At the GGA-PBEsol level, a P(Al) center in beta-Al2TiO5 (Cmcm) (1 in 12) (remark: doubtful: the cell isn't fully relaxed) shows a substitution energy of 5.2 eV.

At the r2SCAN+SOC level, a S(Te) center (site 2 of 3) in PtPd2Te6 (P-3m1) (1 in 24) shows an average DOS within approximately ±0.4 eV of the Fermi level of 0.446 states/eV per atom.

At the HSE level, a Mo(Ta) center in NaBi2TaO6 (R3) (1 in 4) shows a computed highest occupied to lowest unoccupied eigenvalue gap of 2.463 eV and a cell spin magnetic moment of 1 μB.

At the r²SCAN level, ZnCd3O8 (R-3) shows a directional harmonic mean hole mass ⟨1/mh*⟩⁻¹ of 1.157 mₑ.

At the rVV10 level, a sheet of CrPO5 (P4/n) (1 layer) shows a net magnetization of 0.1 Bohr magnetons per atom.

At the HSE level, the (001) face of scheelite-type ScVO4 (I41/a) (10.6 Å film) shows a surface formation energy of 0.5 J/m2.

According to r²SCAN, HfTiV2N4 (R3m) has a formation energy of -1.5 eV/atom.

According to HSE, the (010) face of Cd5STe4 (Cm) (9.0 Å film) has a surface formation energy of 0.2 J/m2.

At the BEEF-vdW level, a neutral Rh(Au) center in SrRhAuGa2 (P4/nmm) (30-atom cell) shows an average DOS within approximately ±0.4 eV of the Fermi level of 0.413 states/eV per atom.

According to HSEsol, VZn3Ga3 (R-3m) has a cell volume per atom of 15 Å3/atom.

According to LDA, a neutral V(Hf) center in ScHfN2 (R-3m) (28-atom cell) has an average DOS within approximately ±0.4 eV of the Fermi level of 0.160 states/eV per atom.

According to r2SCAN+SOC, TaWMoP3 (P-6m2) has an average DOS within approximately ±0.4 eV of the Fermi level of 0.411 states/eV per atom.

According to optPBE-vdW, Ga6Al15Si2P19 (Cm) (close pair) (remark: doubtful: it includes the strain energy of another functional's geometry) has a pair association energy (negative favors association) of -0.626 eV.

According to LDA, the (110) face of In2GaTe3 (I4/mmm) (6.1 Å film) has a workfunction of 4.7 eV.

According to GGA-PBEsol, a (100) film of TiPd (about 11 Å thick) has a unit cell dimension a of 2.759 angstrom, a b-axis length of 4.837 angstrom, a mean nearest-neighbor separation of 2.654 angstrom and a vertical height h between the lowest and highest atoms of 8.989 angstrom.

At the HSE level, the (001) face of AgSbS2 (P2/c) (10.8 Å film) shows a computed E_gap of 2.1 eV. In the lab, bulk AgSbS2 (phase not stated) shows a band gap of 1.73 eV.

At the r²SCAN level, Hf substituting for Sc (site 3 of 3) in Sc2Se3 (R-3) (1 in 16) (remark: doubtful: the k-mesh, or the interpolation on it, may be too coarse) shows a unit cell dimension a of 6.672 angstrom, a c lattice constant of 19.14 angstrom, an average bond length at the dopant site (6 nearest neighbors) of 2.687 angstrom and a relative change in volume per atom of -0.326 %.

At the MACE-MPA-0 (machine-learned potential) level, Ti6CoCu5 (Cmm2) shows a cell volume per atom of 14 Å3/atom.

At the r²SCAN level, Cs2PoI6 (Fm-3m) shows a computed smallest valence-to-conduction band gap at the same k-point of 2.122 eV.

At the GGA-PBEsol level, the (11-20) face of In4NP3 (P3m1) (6.0 Å film) shows a valence band maximum below the vacuum level of 5.3 eV.

At the HSE level, BeHg4Te5 (Cm) shows a computed E_gap of 0.5 eV.

At the HSE level, the (10-10) face of TaAu5 (P-62m) (17.1 Å film) shows a computed E_gap of 0.0 eV.

At the HSE12s+SOC level, the (110) face of SrCa2Au (P4mm) (5.3 Å film) (remark: doubtful: it includes the strain energy of another functional's geometry) shows a surface formation energy of 0.5 J/m2.

According to GGA-PBEsol, a (010) film of AgAuCuSn (about 9 Å thick (on the ordered crystal's own axes), with Ni for the outermost Ag) has an average DOS within approximately ±0.2 eV of the Fermi level of 0.466 states/eV per atom.

According to HSE, a neutral V(La) center (next to 2 Pt, 1 Rh and 3 Te) in La4RhPtTe2 (P2/m) (32-atom cell) has an average DOS within approximately ±0.4 eV of the Fermi level of 0.512 states/eV per atom.

According to r2SCAN+D3(BJ), a freestanding sheet of GeP (R-3m) (1 layer) has a valence band maximum below the vacuum level of 6.0 eV.

According to GGA-PBEsol, an Au(In) center in Bi2Te3-type In2Te3 (R-3m) (25% Au) has an average DOS within approximately ±0.4 eV of the Fermi level of 0.412 states/eV per atom.

According to MS-B86bl, Ni3Sb (Pm-3n) has an average DOS within approximately ±0.4 eV of the Fermi level of 1.134 states/eV per atom.

At the GGA-PBEsol level, a Hf(Al) center (11-fold site) in Cu2Al3 (P-3m1) (1 in 27) (remark: doubtful) shows a substitution energy of 0.5 eV.

According to mBEEF, a neutral V(Al) center (site 3 of 4) in InGa2Al4N7 (R3m) (42-atom cell, from the pure elements) (remark: doubtful: it includes the strain energy of another functional's geometry) has a formation energy E_f of 8.6 eV.

According to PET-OMat-S (machine-learned potential), Cd2Zn4STeSe4 (Cm) has a shear modulus (VRH average) of 21.74 GPa, a VRH-averaged elastic modulus E of 56.94 GPa, a maximum zone-centre vibrational frequency of the computational cell of 276.1 cm⁻¹, a ΔE_mix vs. Cm Cd2Zn4STe5 and Cm Cd2Zn4SSe5 of 9.409 meV per atom, a polycrystalline Poisson's ratio ν (Hill average) of 0.309 and a longitudinal sound velocity vl (polycrystalline) of 3.925 km/s.

At the PET-OMat-S (machine-learned potential) level, RuCo4Al5 (P4/mmm) (remark: without LO-TO splitting) shows an ω_max(Γ) of 397 cm⁻¹.